DFT-r2SCAN predicts that C1 Ge2 Si4 Sn1 in No. 8 (-3% (001) biaxial strain) (remark: doubtful) has a wavenumber of the lowest-lying optical phonon at the Brillouin zone centre (negative if imaginary) of 56.91 1/cm.